- Au1 Rb1 S3 Si1 (space group C2/m, monoclinic): r2SCAN+rVV10 energy above the hull (EAH) 15 meV atom⁻¹, energy of cohesion 4.00 eV per atom, ρ 4.19 g/cm3, ΔE_f with SOC -0.879 eV per atom